Compound	System	Method	Remark	Result
amorphous InGaZnO4 quenched at 3 K/ps	O atom (bonded to 1 In and 2 Ga at 1.87 to 2.10 Å), defect-free, quenched sample 1	r2SCAN with semicore states	such values missed their lab check; a learned potential made the glass	quadrupole coupling C_Q of ¹⁷O 6.05 MHz
Ga2O3 with an amorphous structure	O atom (bonded to 3 Ga; 2.41 Å from the defect) at interstitial H (charge -1; as H on metal; nearest metals Ga at 1.6 Å, Ga at 2.3 Å, Ga at 2.6 Å, Ga at 2.7 Å and Ga at 3.1 Å)	LAK on r2SCAN geometries	such values missed their lab check; a learned potential made the glass; usually not the lowest form at this charge; includes a lasting rearrangement of the glass	quadrupole coupling C_Q of ¹⁷O 6.11 MHz
amorphous In-Ga-Zn oxide (In:Ga:Zn = 4:2:3)	O atom (bonded to 1 In and 2 Ga; 3.86 Å from the defect) at interstitial H (charge +1; as a hydroxyl; nearest metals In at 2.6 Å, In at 2.7 Å, Zn at 2.9 Å, In at 3.2 Å and In at 3.3 Å)	HSE06 on r2SCAN geometries	such values missed their lab check; a learned potential made the glass	quadrupole coupling C_Q of ¹⁷O 3.74 MHz
amorphous In-Ga-Zn oxide (In:Ga:Zn = 4:1:1)	O atom (bonded to 2 In and 1 Ga; 3.55 Å from the defect) at an O vacancy holding two H (charge +2; as one H on metal and a hydroxyl; the missing O was bonded to 4 In; nearest metals In at 2.1 Å, In at 2.2 Å, In at 2.3 Å, In at 2.7 Å and In at 3.6 Å)	HSE06 on r2SCAN geometries	such values missed their lab check; a learned potential made the glass; includes a lasting rearrangement of the glass	quadrupole coupling C_Q of ¹⁷O 5.79 MHz
amorphous In-Ga-Zn oxide (In:Ga:Zn = 2:1:1)	O atom (bonded to 4 In; 3.54 Å from the defect) at an O vacancy (charge 0; the missing O was bonded to 3 In and 1 Ga; nearest metals In at 1.5 Å, In at 1.9 Å, Ga at 2.4 Å, In at 2.8 Å and Zn at 3.2 Å)	LAK on r2SCAN geometries	such values missed their lab check; a learned potential made the glass; includes a lasting rearrangement of the glass	quadrupole coupling C_Q of ¹⁷O 1.97 MHz
In2O3 with an amorphous structure	O atom (bonded to 4 In; 3.46 Å from the defect) at interstitial H (charge +1; as a hydroxyl; nearest metals In at 2.6 Å, In at 2.6 Å, In at 2.7 Å, In at 3.1 Å and In at 3.3 Å)	HSE06 on r2SCAN geometries	such values missed their lab check; a learned potential made the glass; the sign means little, as η is near 1	quadrupole coupling C_Q of ¹⁷O 1.94 MHz
amorphous oxide of In and Zn in the atomic ratio 1:1	O atom (bonded to 3 In and 1 Zn at 1.96 to 2.59 Å), defect-free, quenched sample 2	r2SCAN with semicore states	such values missed their lab check; a learned potential made the glass; the sign means little, as η is near 1	quadrupole coupling C_Q of ¹⁷O 2.46 MHz
amorphous multicomponent oxide with In, Ga and Zn cations in a mole ratio of 10:1:1	O atom (bonded to 3 In and 1 Ga; 3.52 Å from the defect) at interstitial H (charge -1; as a hydroxyl; nearest metals Zn at 2.3 Å, Ga at 2.4 Å, In at 2.6 Å, In at 2.6 Å and In at 2.9 Å)	r²SCAN	such values missed their lab check; a learned potential made the glass; it may ionize in a larger cell; metals trap two of the electrons, and in HSE06 such forms are almost never as stable as charge +1; includes a lasting rearrangement of the glass	quadrupole coupling C_Q of ¹⁷O -2.95 MHz; field-gradient asymmetry η 0.88
amorphous multicomponent oxide with In, Ga and Zn cations in a mole ratio of 3:2:1	O atom (bonded to 2 In and 2 Ga; 3.41 Å from the defect) at an O vacancy holding one H (charge +1; as H on metal; the missing O was bonded to 2 In and 1 Zn; nearest metals In at 1.9 Å, Zn at 2.3 Å, In at 2.6 Å, Ga at 2.9 Å and Ga at 3.3 Å)	LAK on r2SCAN geometries	such values missed their lab check; a learned potential made the glass; includes a lasting rearrangement of the glass	quadrupole coupling C_Q of ¹⁷O -2.81 MHz
amorphous multicomponent oxide with In, Ga and Zn cations in a mole ratio of 1:2:1	O atom (bonded to 2 In and 1 Ga; 3.18 Å from the defect) at an O vacancy (charge +2; the missing O was bonded to 3 In; nearest metals In at 2.3 Å, In at 2.5 Å, In at 2.7 Å, Ga at 3.3 Å and Ga at 3.9 Å)	r²SCAN	such values missed their lab check; a learned potential made the glass	quadrupole coupling C_Q of ¹⁷O 5.35 MHz; field-gradient asymmetry η 0.49
amorphous multicomponent oxide with In, Ga and Zn cations in a mole ratio of 1:3:2	O atom (bonded to 1 In, 2 Ga and 1 Zn at 1.89 to 2.28 Å), defect-free, quenched sample 4	r²SCAN	such values missed their lab check; a learned potential made the glass	quadrupole coupling C_Q of ¹⁷O -2.98 MHz; field-gradient asymmetry η 0.66
amorphous oxide of Ga and Zn in the atomic ratio 2:1	O atom (bonded to 2 Ga and 1 Zn; 3.36 Å from the defect) at an O vacancy (charge +2; the missing O was bonded to 3 Ga; nearest metals Ga at 2.4 Å, Ga at 2.5 Å, Ga at 2.6 Å, Ga at 2.8 Å and Zn at 3.0 Å)	r²SCAN	such values missed their lab check; a learned potential made the glass; includes a lasting rearrangement of the glass	quadrupole coupling C_Q of ¹⁷O 5.04 MHz; field-gradient asymmetry η 0.26
amorphous multicomponent oxide with In, Ga and Zn cations in a mole ratio of 1:1:2	O atom (neighbours Ga at 1.80 Å (which has 4 O), Zn at 1.87 Å (4 O), Zn at 1.96 Å (3 O); 2.47 Å from the defect) at an O vacancy holding one H (charge +1; as H on metal; the missing O was bonded to 1 In, 1 Ga and 2 Zn; nearest metals In at 2.0 Å, Zn at 2.3 Å, Zn at 2.4 Å, Ga at 2.7 Å and Zn at 3.5 Å)	r²SCAN	such values missed their lab check; a learned potential made the glass; includes a lasting rearrangement of the glass	quadrupole coupling C_Q of ¹⁷O 4.93 MHz; field-gradient asymmetry η 0.47
amorphous multicomponent oxide with In, Ga and Zn cations in a mole ratio of 1:1:4	O atom (bonded to 2 In and 2 Zn; 3.75 Å from the defect) at interstitial H (charge -1; as a hydroxyl; nearest metals Zn at 2.5 Å, In at 2.5 Å, Zn at 2.6 Å, Zn at 2.6 Å and In at 2.7 Å)	LAK on r2SCAN geometries	such values missed their lab check; a learned potential made the glass; it may ionize in a larger cell; metals trap two of the electrons, and in HSE06 such forms are almost never as stable as charge +1; includes a lasting rearrangement of the glass	quadrupole coupling C_Q of ¹⁷O 2.81 MHz
amorphous oxide of In and Ga in the atomic ratio 1:1	O atom (bonded to 1 In and 2 Ga; 3.33 Å from the defect) at interstitial H (charge -1; as a hydroxyl; nearest metals Ga at 2.5 Å, In at 2.6 Å, Ga at 2.8 Å, In at 3.2 Å and In at 3.3 Å)	LAK on r2SCAN geometries	such values missed their lab check; a learned potential made the glass; metals trap two of the electrons, and in HSE06 such forms are almost never as stable as charge +1	quadrupole coupling C_Q of ¹⁷O 4.17 MHz
amorphous In-Ga-Zn oxide (In:Ga:Zn = 3:1:2)	O atom (bonded to 1 Ga and 3 Zn; 3.36 Å from the defect) at an O vacancy holding one H (charge +1; as H on metal; the missing O was bonded to 3 In; nearest metals In at 2.1 Å, In at 2.2 Å, In at 2.6 Å, Zn at 3.3 Å and Zn at 3.5 Å)	r²SCAN	such values missed their lab check; a learned potential made the glass	quadrupole coupling C_Q of ¹⁷O -3.39 MHz; field-gradient asymmetry η 0.68
amorphous oxide of In and Ga in the atomic ratio 3:1	O atom (bonded to 2 In and 1 Ga; 2.61 Å from the defect) at an O vacancy (charge +2; the missing O was bonded to 2 In and 2 Ga; nearest metals In at 2.2 Å, Ga at 2.4 Å, In at 2.5 Å, Ga at 2.6 Å and Ga at 3.4 Å)	LAK on r2SCAN geometries	such values missed their lab check; a learned potential made the glass; includes a lasting rearrangement of the glass	quadrupole coupling C_Q of ¹⁷O 3.87 MHz
amorphous In-Ga-Zn oxide (In:Ga:Zn = 5:1:6)	O atom (bonded to 1 In, 1 Ga and 1 Zn; 3.86 Å from the defect) at an O vacancy (charge +2; the missing O was bonded to 2 In and 1 Ga; nearest metals In at 2.2 Å, Ga at 2.5 Å, Zn at 3.2 Å, Zn at 3.3 Å and In at 3.3 Å)	LAK on r2SCAN geometries	such values missed their lab check; a learned potential made the glass; includes a lasting rearrangement of the glass	quadrupole coupling C_Q of ¹⁷O -4.72 MHz
amorphous oxide of In and Ga in the atomic ratio 1:5	O atom (bonded to 3 Ga; 3.99 Å from the defect) at an O vacancy (charge +2; the missing O was bonded to 3 Ga; nearest metals Ga at 2.1 Å, Ga at 2.6 Å, Ga at 2.7 Å, Ga at 3.1 Å and Ga at 3.4 Å)	LAK on r2SCAN geometries	such values missed their lab check; a learned potential made the glass; includes a lasting rearrangement of the glass	quadrupole coupling C_Q of ¹⁷O 4.31 MHz
amorphous multicomponent oxide with In, Ga and Zn cations in a mole ratio of 1:4:1	O atom (bonded to 2 Ga and 1 Zn at 1.81 to 1.94 Å), defect-free, quenched sample 2	r²SCAN	such values missed their lab check; a learned potential made the glass	quadrupole coupling C_Q of ¹⁷O 4.81 MHz; field-gradient asymmetry η 0.68
amorphous oxide of In and Zn in the atomic ratio 5:1	O atom (bonded to 3 In; to 4 In without the defect; 3.07 Å from the defect) at an O vacancy (charge +2; the missing O was bonded to 3 In; nearest metals In at 2.0 Å, In at 2.3 Å, In at 2.7 Å, In at 3.2 Å and In at 3.3 Å)	HSE06 on r2SCAN geometries	such values missed their lab check; a learned potential made the glass; the sign means little, as η is near 1	quadrupole coupling C_Q of ¹⁷O -2.18 MHz
amorphous multicomponent oxide with In, Ga and Zn cations in a mole ratio of 3:1:1	O atom (bonded to 2 In and 2 Zn at 2.00 to 2.30 Å), defect-free, quenched sample 2	HSE06 on r2SCAN geometries	such values missed their lab check; a learned potential made the glass; the sign means little, as η is near 1	quadrupole coupling C_Q of ¹⁷O 2.12 MHz
amorphous oxide of Ga and Zn in the atomic ratio 1:2	O atom (bonded to 1 Ga and 3 Zn at 1.94 to 2.11 Å), defect-free, quenched sample 2	LAK on r2SCAN geometries	such values missed their lab check; a learned potential made the glass	quadrupole coupling C_Q of ¹⁷O 2.65 MHz
amorphous multicomponent oxide with In, Ga and Zn cations in a mole ratio of 2:2:1	O atom (bonded to 1 In, 1 Ga and 1 Zn at 1.83 to 2.10 Å), defect-free, quenched sample 2	LAK on r2SCAN geometries	such values missed their lab check; a learned potential made the glass	quadrupole coupling C_Q of ¹⁷O 3.48 MHz
amorphous multicomponent oxide with In, Ga and Zn cations in a mole ratio of 1:3:6	O atom (bonded to 2 In and 1 Zn; to 1 In and 2 Zn without the defect; 1.62 Å from the defect) at interstitial H (charge -1; as a hydroxyl; nearest metals Zn at 2.4 Å, Zn at 2.7 Å, In at 2.7 Å, In at 2.7 Å and In at 2.8 Å)	HSE06 on r2SCAN geometries	such values missed their lab check; a learned potential made the glass; metals trap two of the electrons, and in HSE06 such forms are almost never as stable as charge +1; includes a lasting rearrangement of the glass; the sign means little, as η is near 1	quadrupole coupling C_Q of ¹⁷O -3.94 MHz